Computed values

| Compound | Symmetry | Case | Theory | Remark | Result |
|---|---|---|---|---|---|
| MgZn2S3 | P-4m2 | - | GW (G0W0 from r2SCAN) | - | calculated smallest valence-to-conduction band gap at the same k-point 3.976 eV |
| AsRb3 | Fm-3m | - | PBEsol0 | - | calculated smallest valence-to-conduction band gap at the same k-point 1.931 eV |
| ScCu2GaO4 | P-3m1 | at 4 GPa | MS2 | - | calculated smallest valence-to-conduction band gap at the same k-point 2.064 eV |
| O2Sr | Immm | ε_[100] = +1%, uniaxial | HSE | - | calculated smallest valence-to-conduction band gap at the same k-point 4.420 eV; strain energy Es 0.389 meV atom⁻¹; applied uniaxial stress (σ > 0 for tension) 0.839 GPa |
| BeMg3S2Te2 | R3m | - | HSE | - | calculated smallest valence-to-conduction band gap at the same k-point 2.375 eV |
| SnB2TiO6 | R-3 | +1.6% biaxial strain in the (11-20) plane, other dimensions held | rev-vdW-DF2 | - | calculated smallest valence-to-conduction band gap at the same k-point 2.175 eV |
| Mg2O4Pb | Fd-3m | - | v2-sregTM | - | calculated smallest valence-to-conduction band gap at the same k-point 0.888 eV |
| Cs3PS3 | R3m | - | DD-RSH-CAM | - | calculated smallest valence-to-conduction band gap at the same k-point 4.440 eV |
| CsAg2ScP2O8 | P-3m1 | on the lattice of CsK2ScP2O8 | HSE | - | calculated smallest valence-to-conduction band gap at the same k-point 3.877 eV |
| CdMgO3Zn | P-3m1 | ε_[0001] = -2%, uniaxial | GGA-PBEsol | - | calculated smallest valence-to-conduction band gap at the same k-point 1.163 eV |
| ordered Sn0.3Ge0.1Si0.6 | R3m | sheared by +1.12% between the [0001] and [11-20] axes | r²SCAN | doubtful: the gap is so narrow that the bands may be crossed or inverted | calculated smallest valence-to-conduction band gap at the same k-point 0.090 eV |
| LiMgRbS2 | I-4m2 | with the lattice vectors of KLiMgS2 | HSE | - | calculated smallest valence-to-conduction band gap at the same k-point 4.681 eV |